* β-Si3N4(0001), surface coverage 6.0 NH2 nm⁻² and 6.0 NH nm⁻², reaction N-H* + N-SiH2Cl* → (N)2SiH2* + HCl (later ligand exchange; following N-H* + SiH2Cl2 → N-SiH2Cl* + HCl; the grafted Si is bonded to one NH of the surface), 1.50 nm² cell: transition-state theory on ωB97M-V//r²SCAN+rVV10 (remark: r2SCAN+rVV10 missed its lab check on barriers; may be largely strain; the products lie above the transition state) log10 of the rate constant of crossing the barrier in s⁻¹ (100 °C) -12.2, log10 of the rate constant of crossing the barrier in s⁻¹ (200 °C) -7.1, log10 of the rate constant of crossing the barrier in s⁻¹ (300 °C) -3.8, log10 of the rate constant of crossing the barrier in s⁻¹ (400 °C) -1.5
* unsupported (100) thin film of I41/amd anatase TiO2 with a thickness of 8 metal-atom layers, 2×1 cell, with 2 × (O replaced by 2 F) on each face per 72 Å² cell: r²SCAN on r²SCAN+rVV10 geometries (remark: not checked against measurements) surface energy (mean of both faces, relative to the crystal and free HF and H2O at 0 K) 0.03 J/m², energy change from the bare film (per O replaced by 2 F, taking up HF and giving off H2O, negative if favorable) -1.696 eV, magnitude of the difference between its faces' vacuum levels 0.00 eV
* hcp Co (P63/mmc), Ti on Co's site: PBEsol (remark: the same calculation in RPBE missed its lab check) relaxation volume 3.1 Å³, slope of the formation energy with tensile biaxial strain in the (001) plane -61 meV/%, slope of the formation energy with tensile strain under uniaxial stress along [100] -18 meV/%
* monoclinic ZrO2, F-N pair (F_O–N_O), in its lowest form at each charge: HSEsol (remark: not checked against measurements) relaxation volume (charge 0) 2.6 Å³, slope of the formation energy with tensile biaxial strain in the (001) plane (charge 0) -33 meV/%, slope of the formation energy with tensile strain under uniaxial stress along [100] (charge 0) -27 meV/%
* gas-phase electron-impact dissociative ionization SnH2I2 + e⁻ → H⁺ + SnHI2 + 2e⁻: B2GP-PLYP-D3(BJ)//ωB97X-D3(BJ) (remark: not checked against measurements) thermochemical threshold energy at 0 K 16.36 eV
* gaseous TaMeCl3⁺, singlet, cation of: trichloro(methyl)tantalum: ωB97X-D3(BJ) Ta-C distance 2.068 Å, Ta-Cl distance (center to ligand) 2.208 Å, smallest C-Ta-Cl angle 105 degrees, largest C-Ta-Cl angle 106 degrees, Cl-Ta-Cl angle 113 degrees
* splitting of surface-bound MoBr into adsorbed molybdenum and bromine atoms on Mo(321): harmonic transition-state theory on RPBE//rev-vdW-DF2 (remark: no saddle, as the path falls straight to the products) log10 of the forward rate constant in s⁻¹ (200 °C) 11.2, log10 of the forward rate constant in s⁻¹ (300 °C) 11.4, log10 of the forward rate constant in s⁻¹ (400 °C) 11.6, log10 of the backward rate constant in s⁻¹ (300 °C, per site at unit coverages) 10.8
* W, migration of the O interstitial, path: the lowest for long-range travel: RPBE (remark: the same calculation in PBEsol missed its lab check) migration volume (positive if pressure raises the barrier) -0.5 Å³, slope of the migration barrier with tensile biaxial strain in the (110) plane (minimum over orientations) -134 meV/%, slope of the migration barrier with tensile biaxial strain in the (110) plane (maximum over orientations) 49 meV/%, slope of the migration barrier with tensile strain under uniaxial stress along [100] (minimum over orientations) -106 meV/%, slope of the migration barrier with tensile strain under uniaxial stress along [100] (maximum over orientations) 59 meV/%
* tetragonal (P42/nmc) Hf0.75Zr0.25O2 with La on 12.5% of the cation sites and compensating vacancies on 3.12% of the O sites, stress-free, one quasi-random Hf21Zr7La4O62 cell: r²SCAN+rVV10 (remark: the tetragonal cell is distorted, and is tetragonal only on average; nearer to cubic than to tetragonal) effective coordination number of La 7.7, mean bond length of La 2.445 Å, effective coordination number of Hf 6.6, mean bond length of Hf 2.138 Å, effective coordination number of Zr 6.8, mean bond length of Zr 2.158 Å
* product complex for the gas-phase silylation reaction TiF4 + SiHCl3 → Ti(SiCl3)F3 + HF, singlet: PBE0-D3(BJ)//ωB97X-D3(BJ) (remark: not checked against measurements) enthalpy at 298 K relative to the separated reactants 146.2 kJ/mol
* monoclinic Ga2O3, Ti at the Ga position (Ti_Ga), on the 4i site with 6 O neighbours at a mean 2.00 Å, with the pure elements as reservoirs: HSE06 (remark: a hybrid suits this metal reservoir poorly; not checked against measurements) formation energy with Fermi level in mid gap -4.22 eV, most stable charge with Fermi level in mid gap 1 e, formation energy with Fermi level at valence band top (charge +1) -6.33 eV, formation energy with Fermi level at valence band top (charge 0) -2.81 eV
* 4H-SiC (P63mc) with Ge on 1.56% of the Si sites (7.6×10²⁰ cm⁻³), periodic array of neutral dopants, site beside 4 C (hexagonal), at the undoped r2SCAN lattice, site symmetry 3m, no spin-orbit coupling: r2SCAN (remark: not checked against measurements) calculated band gap of the undoped host 2.605 eV
* gas-phase ion-pair formation e⁻ + CoCp2 → CoCp⁺ + Cp⁻ + e⁻: B2GP-PLYP-D3(BJ)//ωB97X-D3(BJ) (remark: not checked against measurements; a ground state's spin is unsure) thermochemical threshold energy at 0 K 8.88 eV
* rock-salt AlN co-doped with 4.17 at.% Mg and 2.08 at.% Ta (cation basis), stress-free, one quasi-random Al45Mg2TaN48 cell: LDA (remark: the same calculation in r2SCAN+rVV10 missed its lab check) energy relative to the wurtzite phase 161.7 meV per formula unit
* dual cation-doped m-HfO2 (P21/c) with Al on 6.25% and Sc on 6.25% of cation sites and charge-compensating vacancies on 3.12% of O sites, stress-free, one quasi-random Hf28Al2Sc2O62 cell: r²SCAN+rVV10 (remark: not checked against measurements) energy relative to the polar Pca21 phase -40.9 meV per formula unit
* CHC(O)CCHCHC(ads) on Rh(211): RPBE//rev-vdW-DF2 (remark: the same calculation in rev-vdW-DF2 missed its lab check) formation energy (against CH4(g), H2O(g) and H2(g)) 8.72 eV